{"formula": "Sr₅Rh₁₄B₁₀", "sg": "Fmmm", "case": "(113) surface plane", "xc": "r2SCAN meta-GGA", "E_vac − EF [eV]": 3.11}
{"formula": "BiSb₇Te₁₂", "sg": "C2/m", "case": "interstitial magnesium", "xc": "the study of a defect (r²SCAN+rVV10, against HSE06's band edges)", "defect formation enthalpy at mid-gap EF under the growth conditions most favourable to the defect [eV]": 1.23, "interstitial E_f at EF = Eg/2 (elemental chemical potential) [eV]": -0.60}
{"formula": "Ba₂PtSb₂", "sg": "C2/m", "xc": "r²SCAN+rVV10", "net spin moment [μB per atom]": 0.00}
{"formula": "Ti2NbAl", "sg": "Cmcm", "xc": "r2SCAN meta-GGA", "shear modulus [GPa]": 62, "Young's modulus [GPa]": 161}
{"formula": "BaMn₂O₄", "sg": "P2₁/m", "xc": "r2SCAN meta-GGA", "average volume per atom [A^3/atom]": 13.8}
{"formula": "ordered Mg₀.₂₅Hg₀.₂₅Zn₀.₅S", "sg": "I4̄2m", "xc": "r²SCAN+rVV10", "formation energy from the elements [eV/atom]": -0.94}
{"formula": "A-type Nd₂O₃", "xc": "r2SCAN meta-GGA", "remark": "4f moments left out", "net spin moment [μB per atom]": 0.00}
{"formula": "Ag₂HgSiTe₄", "sg": "I4̄2m", "case": "(001) surface plane", "xc": "the study of adsorption in HSE06 (starting from r²SCAN+rVV10's structures)", "carbon adsorption energy calculated with the HSE06 hybrid functional [eV]": 5.22}